Q: What does HSE06 give for a (100) slab of monoclinic Ti6CN2O3 (C2/m, No. 12) (6.4 Å film)?
A: The work function Φ is 2.14 eV.

Q: What does HSE06 give for a (100) surface slab of Mg4Pt2Ga3 (about 14 Å thick (on the ordered crystal's own axes), with Li for the outermost Mg) (remark: doubtful)?
A: The work function Φ is 3.10 eV.

Q: What does r2SCAN+rVV10 give for Ti3Nb3Ge4 (Amm2)?
A: The D(E) averaged from about 0.4 eV below to about 0.4 eV above EF is 0.410 states/eV per atom.

Task: estimate the PBEsol+DMFT result for a neutral Ag vacancy in AgNiPtO4 (Imma) (28-atom cell).
Answer: largest screened d-shell local moment in the paramagnetic phase 1.410 μ_B and max. d-shell μ_inst 1.646 μ_B